First-principles data

[r2SCAN] amorphous In-Ga-Zn oxide (In:Ga:Zn = 1:1:2), O atom (bonded to 3 In and 1 Zn; 2.89 Å from the defect) at interstitial H (charge -1; as a hydroxyl; nearest metals Zn at 2.4 Å, In at 2.6 Å, In at 2.7 Å, Ga at 2.9 Å and Zn at 2.9 Å) (remark: not checked against measurements; a learned potential made the glass; it may ionize in a larger cell; metals trap two of the electrons, and in HSE06 such forms are almost never as stable as charge +1; includes a lasting rearrangement of the glass; without the cell's charged background, about 0.2 eV higher per unit of positive charge; with the core hole its sign may differ): initial-state O 1s binding-energy shift (relative to its element's mean in the defect-free film) = 0.03 eV, initial-state O 1s binding-energy shift (relative to the same atom without the defect) = -0.15 eV
[harmonic transition-state theory on r2SCAN+rVV10//rev-vdW-DF2] splitting of surface-bound SiH2Cl2 into surface-bound SiHCl2 and H on the Co/Si-terminated (100) face of CoSi already carrying 3.4 CH2CHCH2 adsorbates per square nanometer, simulation cell of 1.17 nm² in the surface plane (remark: the same calculation in rev-vdW-DF2 missed its lab check on clean surfaces' barriers; the layer rearranges into a higher form than its reference, and a lower one may exist; an adsorbed state may be short-lived; it may split as it lands; the slab's lower magnetic state isn't used): log10 of the forward rate constant in s⁻¹ (200 °C) = 11.2, log10 of the forward rate constant in s⁻¹ (300 °C) = 11.6, log10 of the forward rate constant in s⁻¹ (400 °C) = 11.9